compound; symmetry; system; measured; theory; remark; result
BiSbCl8; #14; -; -; HSE06 hybrid DFT; -; calculated Eg (direct) 2.70 eV
NbTa2LaN6; #2; -; -; r²SCAN+rVV10; -; "calculated density 8.06 g cm⁻³; formation energy with respect to competing phases -36 meV/atom; cohesion energy 7.08 eV per atom"
InScN2; #164; -; -; r²SCAN+rVV10; -; ΔHf -1.12 eV per atom
VBSeS3; #12; -; -; r²SCAN+rVV10; -; "calculated density 3.48 g cm⁻³; formation energy with respect to competing phases 30 meV/atom; cohesion energy 4.55 eV per atom; density of states at the Fermi level 0.17 per eV per atom"
Ni3Ca6LiO12; #155; double counting: fixed, kelvin: 600; -; PBEsol+DMFT at 600 K with a fixed double counting; -; smaller of the magnetic-ion shares of the valence and conduction band edge states in DMFT, taken as 0 when no gap exists or a wide band sets it 14 %
Sc3MgSi; P4/nmm; -; -; r2SCAN meta-GGA; the magnetic order is undecided; total magnetic moment per atom 0.07 μB per atom
Co4Mn4C; #139; -; -; r2SCAN meta-GGA; -; ΔHf -0.09 eV per atom
anatase-type ZrO2; I41/amd; -; "ZrO2 (monoclinic, P21/c): shear modulus = 97 GPa (polycrystal, extrapolated to zero porosity); ZrO2 (phase not stated): Young's modulus = 200 GPa (structural ceramic)"; r2SCAN meta-GGA; -; "shear modulus 40 GPa; E 111 GPa"
BaZnW2Te6; Cmcm; -; -; r2SCAN meta-GGA; -; atomic volume 32.7 Å³/atom
InGaS3; P61; (11-20) surface; -; r²SCAN+rVV10; -; ionisation energy 6.42 eV
Pb2FeSb; #12; -; -; r²SCAN+rVV10; -; atomic volume 27.3 Å³/atom
In2CuAsSe2; #119; -; -; r²SCANh; -; ΔHf -0.54 eV per atom